Calculated properties

PBEsol ΔSCF on r2SCAN geometries gives $\mathrm{Y_{Hf}}$–$\mathrm{F_{i}}$ in baddeleyite-type hafnium oxide (charge -2, atom: F with 2 Hf at 2.18 to 2.26 Å, 7 O at 2.32 to 2.78 Å and 1 Y at 2.43 Å, part of the defect) (remark: such values missed their lab check, which had only other elements) a F 1s binding energy minus that of fluorine substituting for oxygen in charge state +1 of -2.15 eV.
r2SCAN+rVV10 predicts that an S atom (bonded to 4 F, and to Cu of the surface) of intact adsorbed SF4 on bare Cu(111) (coverage 1.14 per nm²) has a smallest bond length d(S–F) of 1.57 Å, a largest bond length d(S–F) of 1.69 Å, a S(adsorbate)-Cu(surface) bond distance of 2.29 Å and a height z (z = 0 at the top heavy atom of the adsorbate-free surface) of 2.3 Å.
PBE0-D3(BJ)//ωB97X-D3(BJ) predicts that the gas-phase abstraction Pt(CH3)2(cod) + F → Pt(CH2)(CH3)(cod) + HF (cod: 1,5-cyclooctadiene) (remark: the same calculation in ωB97M-V missed its lab check on transition metals' reaction enthalpies) has an enthalpy change of the reaction at 298 K of -158.5 kJ/mol.
HSE06 gives $\mathrm{As_{N}}$–$\mathrm{Be_{Ga}}$ in gallium nitride (charge 0, spin 1/2, about Cs symmetry, nucleus: Ga with 3 N at 1.92 to 1.93 Å and 1 As at 2.30 Å, 2.3 Å from the atom with the most spin) (remark: the isotropic part lacks core polarization) a ⁶⁹Ga principal hyperfine coupling constant (smallest in magnitude) of -27.9 MHz, an intermediate-magnitude principal value of the ⁶⁹Ga hyperfine tensor of -43.2 MHz and a ⁶⁹Ga A-tensor eigenvalue of largest magnitude of -43.5 MHz.
r2SCAN gives F bound to the Si vacancy in zirconium disilicide in Cmcm, no. 63 (symmetry-distinct Si site of lowest energy, 2 F–Zr and 3 F–Si contacts, vacancy creation included, F$_2$ gas and elemental Si as reservoirs) (remark: not checked against measurements) a solution energy E$_{sol}$ excluding zero-point energy of -1.98 eV and a solution energy E$_{sol}$ including zero-point energy of -1.97 eV.
rev-vdW-DF2 with HSE06 band edges predicts that $\mathrm{Cd_{Si}}$ in silicon carbodiimide nitride in Aea2, no. 41 (each chemical potential set to the energy per atom of the pure element) (remark: not converged with the cell's size; not checked against measurements) has a formation energy for E$_F$ in the middle of the band gap of 4.82 eV and an equilibrium charge state for a mid-gap Fermi level of -2 e.
rev-vdW-DF2 predicts that the elementary step CH$_3$CH$_2$I* → CH$_3$CHI* + H* on N(CH$_3$)$_2$-covered Mo(110) with 4.5 preadsorbed N(CH$_3$)$_2$ per nm² (1.12 nm² surface supercell) (remark: this method missed its lab check on clean surfaces' barriers; the program warned about an electronic state; the layer rearranges into a higher form than its reference, and a lower one may exist; a reactant or product has no intact minimum; further bonds break past the saddle) has a forward activation barrier from the adsorbed reactant of 1.87 eV.
harmonic transition-state theory on r2SCAN+rVV10//rev-vdW-DF2 predicts that the reaction Ru(C6H6)(tmm)* → Ru(C6H6)* + tmm* on Ru(0001) precovered with 10.1 O per nm² (1.59 nm² cell, tmm: trimethylenemethane) (remark: the same calculation in rev-vdW-DF2 missed its lab check on clean surfaces' barriers; the path may rise further; only an estimate, as no saddle converged; may be too fast, as any rise to the separated fragments isn't counted) has a log10 of the forward rate constant in s⁻¹ at 200 °C of 4.7, a log10 of the forward rate constant in s⁻¹ at 300 °C of 6.0, a log10 of the forward rate constant in s⁻¹ at 400 °C of 6.9 and a log10 of the reactive sticking coefficient at 300 °C, neglecting site blocking by the layer of -0.2.
harmonic transition-state theory on RPBE//rev-vdW-DF2 gives the elementary step AlH(CH$_3$)$_2$* + * → Al(CH$_3$)$_2$* + H* on Ni$_2$Al$_3$(10$\bar{1}$1) with Al termination a log10 of the forward rate constant in s⁻¹ at 200 °C of 5.1, a log10 of the forward rate constant in s⁻¹ at 300 °C of 6.4, a log10 of the forward rate constant in s⁻¹ at 400 °C of 7.2, a log10 of the backward rate constant in site⁻¹ s⁻¹ at 300 °C and unit coverages of 7.8 and a log10 of the reaction probability per incident gas molecule at 300 °C of -0.1.
RPBE gives a single Bi adatom at an A step (with a square microfacet) of Al(111) (remark: the same calculation in r2SCAN+rVV10 missed its lab check on metal adatoms) an E$_{ads}$ at the step foot (vs. free atom, negative = bound) of -2.750 eV.
harmonic transition-state theory on RPBE//rev-vdW-DF2 predicts that the reaction Ni(iPr-dad)2* → Ni(CH3CH(CH3)NCHCHNC(CH3)CH3)(iPr-dad)* + H* on Ni(111) (iPr-dad: 1,4-diisopropyl-1,4-diazabutadiene) (remark: the barrier may be far too high, as the path may not begin at the reactant's lowest pose; the reactant is unbound in this method, so this means little) has a log10 of the forward rate constant in s⁻¹ at 200 °C of 5.6, a log10 of the forward rate constant in s⁻¹ at 300 °C of 7.1 and a log10 of the forward rate constant in s⁻¹ at 400 °C of 8.1.
optB88-vdW//rev-vdW-DF2 gives N$_2$H$_4$ on acac-precovered Ir(111) (1.9 acac/nm²) (1.61 nm² cell, acac: acetylacetonate) (remark: the same calculation in rev-vdW-DF2 missed its lab check on clean surfaces; the clean surface's cell may differ in width) a change in adsorption energy relative to the clean surface (positive = weaker binding) of 0.04 eV.
r2SCAN gives a free-standing [111] NW (diameter 1.73 nm) of niobium in Im$\bar{3}$m, no. 229 (37 atoms per unit cell) (remark: magnetic here, unlike the bulk, perhaps spuriously; functionals differ widely on its moments; its moments gain little, and may vanish with more k-points; another spin state competes) a highest atom-resolved magnetic moment of 0.16 Bohr magnetons and a minimum local magnetic moment (negative if antiparallel to the largest) of -0.12 Bohr magnetons.
r2SCAN ΔSCF on r2SCAN+rVV10 geometries gives a Pt atom (bonded to 7 C) of intact adsorbed Pt(MeCp)Me3 on uncovered (0001) face of cobalt (at a coverage of 1.19/nm²) (remark: not checked against measurements; at best metastable, as a reacted form is lower; a charge-transfer final state, so the main line may lie higher; less sure for a transition metal in a compound) a core-level Pt 4f7/2 binding-energy shift (relative to Pt bonded to 8 C in gaseous Pt(MeCp)Me3, after adding the adsorbate-free surface's work function) of -0.47 eV and a final-state (screening) part of the Pt 4f7/2 shift (relative to Pt bonded to 8 C in gaseous Pt(MeCp)Me3, after adding the adsorbate-free surface's work function) of -2.07 eV.
r2SCAN+rVV10 gives one N2 molecule in MgSiO$_3$ in the amorphous state (at one cell's bottleneck, in a ring of 3 Mg, 3 Si and 6 O atoms, centred 1.86 Å from the nearest atom of the undisturbed glass, closest contact N to O 2.41 Å) (remark: a learned potential made the glass; bonds of the glass change; one of the path's saddles is unconfirmed, so the barrier may be too low; a lower path may be missing) a hop length d over the migration barrier of 3.3 Å, a largest net host-atom displacement for the hop across the barrier of 2.3 Å, an E$_{TS}$ − E(shallower site) for that single hop at coarser settings of 0.60 eV and a barrier height of that single hop above the lower of its two minima, at coarser numerical settings of 2.07 eV.
r2SCAN-D4/SMD//B3LYP-D4 with 12 explicit outer waters predicts that the dissociation of aqueous [TaO(C$_2$H$_4$NO$_2$)$_2$(OH)(H$_2$O)] into H⁺ and [TaO(C$_2$H$_4$NO$_2$)$_2$(OH)$_2$]⁻ (ligand, in any protonation state: glycinate) (remark: the same calculation in ωB97M-V/SMD missed its lab check; the method's mean absolute error on like measurements is 2.6 log units) has an acid dissociation constant (pKa) at 25 °C of 3.7.
r2SCAN+rVV10 predicts that the reaction In-O + HBr → In-Br + H-O of one molecule with one In-O bond in InGaZnO$_4$ in the amorphous state (at a representative 2.08 Å In–O bond, with the attacked In coordinated by 6 O, and the leaving O by 2 Ga and 2 In at 104°, 122° and 131° to that bond) (remark: this method missed its lab check on reaction energies; a learned potential made the glass; other bonds change too; the search is unsure in glasses with a metal; the molecule falls apart with no barrier; the attacked bond doesn't fully break) has an energy of reaction from the separated gas molecule and glass, negative when energetically favored of 1.46 eV.
r2SCAN ΔSCF on r2SCAN+rVV10 geometries gives a C atom (bonded to 3 H and C) of intact adsorbed EtSH on uncovered (110) face of tantalum (at a coverage of 0.81/nm²) (remark: not checked against measurements; at best metastable, as a reacted form is lower; a charge-transfer final state, so the main line may lie higher) a core-level C 1s binding-energy shift (relative to C bonded to 3 H and C in gaseous EtSH, after adding the adsorbate-free surface's work function) of -0.84 eV and a final-state (screening) part of the C 1s shift (relative to C bonded to 3 H and C in gaseous EtSH, after adding the adsorbate-free surface's work function) of -1.97 eV.
r2SCAN gives intermetallic IrAl$_3$ in P6$_3$/mmc, no. 194 (Na$_3$As structure, under uniaxial tensile stress along [0001]) a transverse strain ε_[2$\bar{1}$$\bar{1}$0] under an applied tensile strain of 15% of -1.3 % and a transverse strain ε_[2$\bar{1}$$\bar{1}$0] under an applied tensile strain of 17.5% of -1.4 %.
r2SCAN predicts that silicon carbide in P6$_3$mc, no. 186 (wurtzite phase, under uniaxial tensile stress in the [2$\bar{1}$$\bar{1}$0] direction) has an elastic strain energy per atom under a tensile strain of 15% of 278.1 meV/atom, an elastic strain energy per atom under a tensile strain of 17.5% of 359.9 meV/atom, an elastic strain energy per atom under a tensile strain of 20% of 446.7 meV/atom, an elastic strain energy per atom under a tensile strain of 22.5% of 536.8 meV/atom, an elastic strain energy per atom under a tensile strain of 25% of 628.7 meV/atom and an elastic strain energy per atom under a tensile strain of 27.5% of 721.2 meV/atom.
r2SCAN with HSE06 band edges predicts that $\mathrm{La_{Al}}$ in ordered AlSb$_{0.125}$As$_{0.875}$ in F$\bar{4}$3m, no. 216 (ordered alloy, 16e site, 4 As neighbours at a mean 2.48 Å) (remark: a lower state may be missing) has a stable dopant charge state q (the only one) of 0.00 e.
r2SCAN gives an O atom (bonded to 1 Ga and 2 Zn; 3.71 Å from the defect) at interstitial H (charge -1; as a hydroxyl; nearest metals Zn at 2.3 Å, Zn at 2.5 Å, Ga at 2.6 Å, Ga at 2.6 Å and Zn at 2.7 Å) in amorphous In-Ga-Zn oxide (In:Ga:Zn = 1:3:6) (remark: such values missed their lab check; a learned potential made the glass; it may ionize in a larger cell; metals trap two of the electrons, and in HSE06 such forms are almost never as stable as charge +1) a ¹⁷O C_Q of 5.11 MHz and an EFG asymmetry parameter η of 0.38.
G0W0@ωB97X-D3(BJ)//ωB97X-D3(BJ) gives gaseous Mo(C4H6)(CO)4 (name: (butadiene)tetracarbonylmolybdenum) (remark: not checked against measurements) a binding energy of occupied level 7, counted from the highest, with levels of like energy grouped of 13.6 eV, a binding energy of occupied level 8, counted from the highest, with levels of like energy grouped of 14.2 eV, a binding energy of occupied level 9, counted from the highest, with levels of like energy grouped of 14.3 eV, a binding energy of occupied level 10, counted from the highest, with levels of like energy grouped of 14.7 eV, a binding energy of occupied level 11, counted from the highest, with levels of like energy grouped of 15.2 eV and a binding energy of occupied level 12, counted from the highest, with levels of like energy grouped of 15.3 eV.
r2SCAN on HSE06 geometries gives $\mathrm{N_{O}}$–$\mathrm{S_{O}}$ in zinc oxide (charge 0, spin 1/2, about Cs symmetry, nucleus: Zn with 2 O at 1.95 Å, 1 N at 1.98 Å and 1 S at 2.26 Å, 1.98 Å from the atom with the most spin) (remark: the isotropic part lacks core polarization) an a$_{iso}$(⁶⁷Zn) of -21.3 MHz and a ⁶⁷Zn dipolar hyperfine coupling T (A∥ = a$_{iso}$ + 2T) of 6.00 MHz.
PBEsol ΔSCF on r2SCAN+rVV10 geometries gives an S atom (in C2H5S; bonded to C, and to C of the surface) of reacted EtSH (split into C2H5S (on C) and H (on C)) on symmetrically dimerized bare diamond(100)(2×1) surface (at a coverage of 0.99/nm²) (remark: not checked against measurements; other products may be lower) a S 2p3/2 binding energy shift vs. S bound to H and C in gaseous EtSH of -1.05 eV.
r2SCAN predicts that an O atom (bonded to 1 In and 3 Zn; 3.08 Å from the defect) at an O vacancy with one H 3.9 Å away (charge -1; as H on metal; the missing O was bonded to 1 In and 3 Zn; the metals nearest to the vacant site are In at 1.7 Å, Zn at 1.8 Å, In at 2.4 Å, In at 2.5 Å and Zn at 3.2 Å) in amorphous In-Zn-O with In:Zn = 1:2 (remark: such values missed their lab check; a learned potential made the glass; it may ionize in a larger cell; metals trap two of the electrons, and in HSE06 such forms are almost never as stable as charge +1; includes a lasting rearrangement of the glass) has a ¹⁷O C_Q of 2.34 MHz and an EFG asymmetry parameter η of 0.54.
harmonic transition-state theory on RPBE//rev-vdW-DF2 gives the reaction WF6* + AlH2* → WF5* + AlH2F* on W(110) (remark: an adsorbed state has a lower form, perhaps behind a barrier; the path may rise further; only an estimate, as no saddle converged) a log10 of the forward rate constant in site⁻¹ s⁻¹ at 200 °C and unit coverages of 7.1, a log10 of the forward rate constant in site⁻¹ s⁻¹ at 300 °C and unit coverages of 8.0 and a log10 of the forward rate constant in site⁻¹ s⁻¹ at 400 °C and unit coverages of 8.7.
rev-vdW-DF2 predicts that the reaction CuI* + Al* → AlI* + Cu* on Al/Cu-terminated θ-CuAl2(101) (remark: this method missed its lab check) has an activation energy relative to the separately adsorbed reactants of 0.32 eV.
HSE06 predicts that Sn on Zn's site with added H near the interface of amorphous Al2O3 on ZnO(11-20) (2.3 Å into the ZnO from interface 1) (remark: one site in one model) has a total spin magnetization in charge state +2 of 1 Bohr magnetons and a largest atomic Hirshfeld spin population, on Sn, charge state +2 of 0.34 Bohr magnetons.
PBEsol gives a (153) slab of titanium nitride in Fm$\bar{3}$m, no. 225 (unreconstructed, vicinal to Ti-terminated (111), second-lowest-energy step-edge termination (PBEsol, midway chemical potentials), least-coordinated atom Ti with 2 neighbours, stoichiometric) (remark: not checked against measurements) a γ$_{surf}$ (chemical potentials midway between the pure elements' limits) of 3.80 J/m².
r2SCAN predicts that the recoil ejection of WO from the surface of pristine monoclinic WO$_3$(001) (whole WO group kicked along the outward surface normal, 5 W–O bonds to the surface, group's W atom 1.65 Å below the topmost atom, 1.08 nm² cell, 0 K) (remark: not checked against measurements) has a neutral WO removal energy at frozen geometry of 19.54 eV.
LAK on r2SCAN geometries gives an O atom (bonded to 2 In and 1 Ga; 3.83 Å from the defect) at interstitial H (charge +1; as a hydroxyl; nearest metals Ga at 2.5 Å, In at 2.7 Å, In at 2.8 Å, Ga at 3.1 Å and In at 3.1 Å) in amorphous In-Ga oxide (In:Ga = 2:1) (remark: such values missed their lab check; a learned potential made the glass; includes a lasting rearrangement of the glass) a ¹⁷O C_Q of 4.22 MHz.